[rev-vdW-DF2//r2SCAN+rVV10] TiN(111), with a full layer of NH in the places of the next N, reaction N-H* + RuCp2 → N-Ru(C5H5)* + CpH (RuCp2 = bis(cyclopentadienyl)ruthenium), 0.93 nm² cell (remark: not checked against measurements): reaction energy from the separated reactants to the separated products = 0.81 eV
[transition-state theory on r2SCAN+rVV10] amorphous HfO2 surface bearing 6.7 OH groups per nm², reaction O-H* + HfCl4 → O-HfCl3* + HCl at a full inhibitor layer of acetylacetone (enol) (bound by Hacac + OH* → C5H7O2* + H2O; 3.3 per nm²), 1.19 nm² surface unit cell, gas-phase pressure of 10 Pa (remark: not checked against measurements; from a constrained structure, not a true saddle; one patch of a glass that a learned potential made; the inhibitors move aside, over an unknown barrier; the top may be a constrained point on the way into the layer; with estimated vibrations): log10 of the site-normalised net rate (s⁻¹) at 150 °C, parallel reactions not considered = -1.7, log10 of the site-normalised net rate (s⁻¹) at 250 °C, parallel reactions not considered = -1.6, log10 of the site-normalised net rate (s⁻¹) at 350 °C, parallel reactions not considered = -1.5
[rev-vdW-DF2//r2SCAN+rVV10] β-Si3N4(0001) with 6.0 OH and 6.0 NH per nm², carrying the product of O-H* + RuCpEt(CO)2 → O-Ru(C5H5)(CO)2* + C2H6, H2 adsorbed, 1.50 nm² periodic slab model (remark: not checked against measurements; the slab has a lower form): molecular adsorption energy (negative if bound) = -0.08 eV
[transition-state theory on optB88-vdW//r2SCAN+rVV10] clean (110) surface of tungsten, reaction SiH2(NEt2)2 → SiH(NEt2)2* + H* (SiH2(NEt2)2 = bis(diethylamino)silane) at a full inhibitor layer of aniline (bound by aniline → C6H6N* + ½ H2; 2.7 per nm²), 1.48 nm² surface unit cell, gas-phase pressure of 10 Pa (remark: not checked against measurements; from a constrained structure, not a true saddle; the top may be a constrained point on the way into the layer; with estimated vibrations): Arrhenius activation energy of the reaction from the adsorbed state at 250 °C = 0.63 eV, log10(k/s⁻¹) from the adsorbed state at 250 °C = 6.2, log10(k_−1/s⁻¹) for the reverse step at 250 °C = 10.5, log10 of the reaction probability per surface collision at 250 °C = -3.9
[transition-state theory on optB88-vdW//r2SCAN+rVV10] clean c-TaN(100), distorted, tetraisopropoxohafnium adsorbed, 1.54 nm² periodic slab model (remark: not checked against measurements; a structure isn't fully relaxed; its electronic state is in doubt; the ideal slab's distortion is peculiar to this cell): activation energy for molecular desorption from the Arrhenius equation at 250 °C = 4.43 eV, log10 of the rate coefficient for molecular desorption in s⁻¹ at 150 °C = -29.7, log10 of the rate coefficient for molecular desorption in s⁻¹ at 250 °C = -19.5, log10 of the rate coefficient for molecular desorption in s⁻¹ at 350 °C = -12.7, log10 of the rate coefficient for molecular desorption in s⁻¹ at 450 °C = -7.8
[optB88-vdW//r2SCAN+rVV10] clean (110) surface of molybdenum, reaction Si(NCO)4 → Si(NCO)3* + NCO* at a full inhibitor layer of butanethiol (bound by BuSH → C4H9S* + ½ H2; 5.9 per nm²), less one molecule per cell,, 1.54 nm² periodic slab model (remark: not checked against measurements; the inhibitors move aside, over an unknown barrier): reaction energy with the products still adsorbed, referenced to the separated reactants = -0.89 eV
[rev-vdW-DF2//r2SCAN+rVV10] clean (0001) surface of ruthenium, reaction Al(iBu)3 → Al(iBu)2* + iBu* (Al(iBu)3 = triisobutylaluminium) at a full inhibitor layer of aniline (bound by aniline → C6H6N* + ½ H2; 1.9 per nm²), less one molecule per cell,, 1.57 nm² periodic slab model (remark: not checked against measurements; from a constrained structure, not a true saddle): ETS relative to the separated reactants = -2.06 eV
[transition-state theory on optB88-vdW//r2SCAN+rVV10] clean NiSi(010) (Pnma setting, b the shortest axis), (cyclopentadienyl)tris(dimethylamido)hafnium adsorbed, 1.13 nm² periodic slab model (remark: not checked against measurements; the slab has a lower form): activation energy for molecular desorption from the Arrhenius equation at 250 °C = 1.75 eV, log10 of the rate coefficient for molecular desorption in s⁻¹ at 150 °C = 1.2, log10 of the rate coefficient for molecular desorption in s⁻¹ at 250 °C = 5.2, log10 of the rate coefficient for molecular desorption in s⁻¹ at 350 °C = 7.9, log10 of the rate coefficient for molecular desorption in s⁻¹ at 450 °C = 9.8